- ordered YSc0.5In0.5N2 (R-3m, no. 166): PET-OMAD-S (machine-learned potential) (remark: without LO-TO splitting) top optical phonon 591 cm⁻¹
- ordered Hf0.5Zr0.5N (P4/mmm, no. 123): PET-MAD-S 1.6 (machine-learned potential) (remark: without LO-TO splitting) top optical phonon 494 cm⁻¹
- NiPd2IrGe2 (P4/nmm, no. 129): PET-OMat-S (machine-learned potential) (remark: without LO-TO splitting) top optical phonon 276 cm⁻¹
- ZrHf2S6 (C2/m, no. 12): PET-OMAD-S+D3(BJ) (machine-learned potential) (remark: without LO-TO splitting) top optical phonon 336 cm⁻¹
- Sn2Au2CuAg (Immm, no. 71): PET-OMat-S (machine-learned potential) (remark: without LO-TO splitting) top optical phonon 150 cm⁻¹
- GeSb2STe3 (R3m): DFT-LDA (remark: without LO-TO splitting) top optical phonon 216 cm⁻¹
- Ta2AsP (Imm2): DFT-LDA (remark: without LO-TO splitting) top optical phonon 391 cm⁻¹
- AlInScN3 (P3m1, no. 156): GGA-PBE (remark: without LO-TO splitting) top optical phonon 647 cm⁻¹
- Ge2NI (Pmn21, no. 31): rev-vdW-DF2 (remark: without LO-TO splitting) top optical phonon 607 cm⁻¹
- WVSi4 (Cmmm, no. 65): GGA-PBEsol (remark: without LO-TO splitting) top optical phonon 432 cm⁻¹
- NiCeAs (P63/mmc, no. 194): GGA-PBEsol (remark: without LO-TO splitting) top optical phonon 273 cm⁻¹
- Cu5Ni2 (C2/m, no. 12): MEAM (force field) (remark: without LO-TO splitting) top optical phonon 252 cm⁻¹
- Ni2CoFe (Pmmm, no. 47): EAM (force field) (remark: without LO-TO splitting) top optical phonon 311 cm⁻¹
- InAl4Sb5 (R3m): PET-OMat-S (machine-learned potential) (remark: without LO-TO splitting) top optical phonon 314 cm⁻¹
- Pb2K2Si2O7 (P-3, no. 147): MACE-MPA-0 (machine-learned potential) (remark: without LO-TO splitting) top optical phonon 949 cm⁻¹
- ordered In0.4Ga0.4Al0.2P (R3m, no. 160): GGA-PBEsol (remark: without LO-TO splitting) top optical phonon 444 cm⁻¹
- GeSb2Se2Te2 (R3m, no. 160): DFT-LDA (remark: without LO-TO splitting) top optical phonon 196 cm⁻¹
- Zr4CAs4 (I4/mmm, no. 139): GGA-PBEsol (remark: without LO-TO splitting) top optical phonon 370 cm⁻¹
- AlCu2Co2 (Imm2, no. 44): EAM (force field) (remark: doubtful: it relaxed to a cell whose proportions differ from the given one's by over 8%; without LO-TO splitting) top optical phonon 290 cm⁻¹
- Co2AgNaO4 (C2/m, no. 12): GGA-PBEsol (remark: without LO-TO splitting) top optical phonon 543 cm⁻¹
- CoCdTe2 (R3m, no. 160): MACE-MPA-0 (machine-learned potential) (remark: not the ground state; without LO-TO splitting) top optical phonon 176 cm⁻¹
- PdPtSi (I-4m2, no. 119): SevenNet-l3i5 (machine-learned potential) (remark: doubtful; without LO-TO splitting) top optical phonon 277 cm⁻¹
- NiFeGe2 (Pmn21, no. 31): PET-OMat-S (machine-learned potential) (remark: without LO-TO splitting) top optical phonon 288 cm⁻¹
- PdPtFe2 (Pmmm, no. 47): GGA-PBEsol (remark: without LO-TO splitting) top optical phonon 244 cm⁻¹